Simulation summary

| Crystal | Space group | Functional | Refractive index at long wavelengths | Electronic permittivity | Refractive index at 589 nm | Birefringence at long wavelengths | Birefringence at 589 nm | Onset of direct absorption at 1 per μm [eV] |
|---|---|---|---|---|---|---|---|---|
| Rb$_2$AuF$_6$ (rubidium gold fluoride) | C2/m | r2SCAN shifted to the HSE06 gap | 1.67 | 2.79 | 1.72 | 0.110 | 0.165 | 2.66 |